Calculated properties

r2SCAN+rVV10 run on GaN(0001) at θ(F) = 0.75 ML with respect to top-layer Ga, top Ga atom (originally bonded to 3 N and 3 F) carrying 2 Br (the surface has 2 F fewer), 1.40 nm^2 surface supercell (remark: a state may be metastable; the polar slab has an unscreened field) finished: q_Bader(Ga) = 1.75 e, net Bader charge of all ligands = -0.95 e, Δz(Ga), outward positive = -0.09 Å, shortest bond length between the Ga atom and the surface = 1.93 Å, CN of Ga to the surface (remaining bonds, excluding ligands) = 4